Simulation summary

| Formula | Symmetry | System | Functional | Remark | Result |
|---|---|---|---|---|---|
| MoTa$_{6}$C$_{7}$ | C2/m | substitutional Sc impurity at the Ta site (ScTa) (site 1 of 3), 1 of 18 replaced | TM | - | electronic DOS in a window of about ±0.4 eV centered on the Fermi energy 0.332 states/eV per atom |
| Ga$_{6}$RhIr$_{2}$ | P-3m1 | neutral Ir vacancy defect (VIr), 36-site supercell, all Δμ = 0 relative to the elemental phases | WC | doubtful: it includes the strain energy of another functional's geometry | formation energy E$_{f}$ 1.25 eV |
| Ga$_{4}$Zn$_{3}$Ba | P4/mmm | neutral Ba vacancy defect (VBa), 32-atom simulation cell | PBEsol | - | electronic DOS in a window of about ±0.4 eV centered on the Fermi energy 0.410 states/eV per atom |
| InGa2As3 | C2221 | (110) surface, 16.5 Å film | BEEF-vdW | - | IP 4.80 eV |
| Zn$_{2}$Au$_{2}$MgBa(10-10) surface | P-3m1 | 3.9 Å thick film | HSE06 | - | computed energy gap 0.00 eV |
| scandium tribromide | - | 2D form | MS-PBEl | - | computed largest energy gap near the Fermi level 3.717 eV; computed energy gap between occupied and unoccupied states 3.717 eV |
| NiPd$_{2}$(001) surface | I4/mmm | 10.9 Å thick film | HSE06 | doubtful: the cells may be in different spin or electronic states, so their differences needn't come from the stated change | magnetization M 0.61 μB/atom |
| Au$_{2}$SiTe$_{4}$ | - | (101)-oriented film, ~10 Å thick, indexed on the ordered crystal's axes, outermost Te replaced by Se | HSE06 | - | electron work function 5.43 eV |
| AlGaBeTe$_{4}$ | I-4 | neutral Al on the Ga site (AlGa), 35-site supercell, all Δμ = 0 relative to the elemental phases | PET-OMat-S (machine-learned potential) | - | formation energy E$_{f}$ -0.28 eV |
| Pd$_{2}$V(100) surface | Immm | 4.0 Å thick film | PBEsol+SOC | - | magnetization M 0.26 μB/atom |
| ordered BeHg0.5Zn0.5Se2 | Cm, No. 8 | (010) surface, 7.7 Å film | PBEsol+D3(BJ) | - | computed minimum direct band gap 1.879 eV |
| AsNbO$_{4}$ | P-1 | - | r2SCAN+D3(BJ) | - | ΔE$_{f}$ -2.18 eV/atom |
| In$_{2}$AgTe$_{3}$I(010) surface | Cm | 11.1 Å thick film | MS-PBEl | - | IP 5.04 eV |
| Co$_{7}$Ge | Pmm2 | neutral Co on the Ge site (CoGe), germanium-rich, 32 atoms/cell | SOGGA | doubtful: it includes the strain energy of another functional's geometry | formation energy E$_{f}$ 0.68 eV |
| wurtzite LiBr | P63mc | (10-10) surface, 14.3 Å film | HSE06 | - | IP 7.87 eV |
| AgAu$_{4}$Nb(110) surface | P4/mmm | 4.1 Å thick film | r2SCAN+SOC | doubtful | electronic DOS in a window of about ±0.2 eV centered on the Fermi energy 0.395 states/eV per atom |